Simulation summary

TaCl5 on clean MgO(100), coverage 0.71 × 10¹⁴ cm⁻², molecular state
functional: r²SCAN+rVV10
remark: a bond of the surface opens
shortest bond from adsorbate Cl to surface Mg: 2.60 Å
shortest bond from adsorbate Ta to surface O: 1.94 Å
largest change in Ta-Cl bond length on adsorption: 0.119 Å

interstitial H in non-crystalline In-Ga oxide of metal ratio In:Ga = 3:1, mean of the samples
functional: DD-PBE0 + transition-state theory with r²SCAN prefactors
remark: a learned potential made the glass; the activation energy is too high, to judge by measurements
log10 of the defect's diffusivity in cm²/s (at 100 °C, Fermi level at the conduction band minimum, with trapping at charge -1): -18.1
log10 of the defect's diffusivity in cm²/s (at 200 °C, Fermi level at the conduction band minimum, with trapping at charge -1): -14.6
log10 of the defect's diffusivity in cm²/s (at 300 °C, Fermi level at the conduction band minimum, with trapping at charge -1): -12.4
log10 of the defect's diffusivity in cm²/s (at 400 °C, Fermi level at the conduction band minimum, with trapping at charge -1): -10.8

amorphous InGaZnO4 (cooled at 3 K/ps), In atom (bonded to 5 O; 3.90 Å from the defect) at an O vacancy holding one H (charge -1; as H on metal; the missing O was bonded to 2 In, 1 Ga and 1 Zn; nearest metals In at 1.3 Å, In at 2.1 Å, Ga at 2.3 Å, Zn at 2.7 Å and Ga at 3.4 Å)
functional: r²SCAN
remark: such values missed their lab check, which had only other elements; a learned potential made the glass; metals trap two of the electrons, and in HSE06 such forms are almost never as stable as charge +1
quadrupole coupling C_Q of ¹¹⁵In: -241 MHz
field-gradient asymmetry η: 0.80

a-In-Ga-O (cation ratio In:Ga = 1:2), O atom (neighbours In at 2.08 Å (which has 5 O), In at 2.13 Å (4 O), In at 2.23 Å (6 O); 3.17 Å from the defect) at an O vacancy (charge +1; the missing O was bonded to 1 In and 2 Ga; nearest metals Ga at 1.7 Å, In at 2.1 Å, Ga at 2.5 Å, In at 3.1 Å and Ga at 3.6 Å)
functional: HSE06 on r²SCAN geometries
remark: a learned potential made the glass; this form is never the stable one in HSE06
net s spin on the atom (in its PAW sphere): 0.003 electrons
net p spin on the atom (in its PAW sphere): 0.047 electrons